First-principles data

LDA predicts that wurtzite AlN alloyed with Zn and Ge at 12.5% and 12.5% of the cation sites, respectively (no applied stress, one SQS realization with cell contents Al₃₆Zn₆Ge₆N₄₈) has a longitudinal wave velocity along the c axis at constant electric displacement of 9.77 km s⁻¹. PBEsol predicts that AlN (wurtzite), B content 4.17% of cation sites ((0001) epitaxial film, 0% biaxial strain, alloy modeled by one Al₄₆B₂N₄₈ SQS) (remark: not checked against measurements) has a longitudinal wave velocity along the c axis at constant electric displacement of 10.92 km s⁻¹. LDA predicts that wurtzite AlN with Mg on 8.33% of the cation sites and Ti on 8.33% of the cation sites ((0001) film at +3% biaxial strain, one quasi-random Al40Mg4Ti4N48 cell) (remark: not checked against measurements) has a longitudinal wave velocity along the c axis at constant electric displacement of 9.15 km s⁻¹. LDA predicts that wurtzite GaN alloyed with Ca and Zr at 8.33% and 8.33% of the cation sites, respectively ((0001) epitaxial film, +2% biaxial strain, alloy modeled by one Ga₄₀Ca₄Zr₄N₄₈ SQS) (remark: not checked against measurements) has a longitudinal wave velocity along the c axis at constant electric displacement of 7.05 km s⁻¹. r2SCAN+rVV10 gives wurtzite GaN with Sb on 4.17% of the cation sites (stress-free, one quasi-random Ga46Sb2N48 cell) (remark: not checked against measurements) a longitudinal wave velocity along the c axis at constant electric displacement of 7.74 km s⁻¹. PBEsol gives wurtzite AlN with Zn on 16.7% of the cation sites and Zr on 16.7% of the cation sites ((0001) film at +1% biaxial strain, one quasi-random Al32Zn8Zr8N48 cell) (remark: not checked against measurements) a longitudinal wave velocity along the c axis at constant electric displacement of 7.97 km s⁻¹. PBEsol gives wurtzite Al₀.₆₇Sc₀.₃₃N with C and O substituting for 4.17% and 4.17% of the anions, respectively (no applied stress, one SQS realization with cell contents Al₃₂Sc₁₆C₂N₄₄O₂) a longitudinal wave velocity along the c axis at constant electric displacement of 8.50 km s⁻¹. r2SCAN+rVV10 gives GaN (wurtzite), Gd content 33.3% of cation sites ((0001) epitaxial film, -3% biaxial strain, alloy modeled by one Ga₃₂Gd₁₆N₄₈ SQS) (remark: not checked against measurements) a longitudinal wave velocity along the c axis at constant electric displacement of 6.19 km s⁻¹.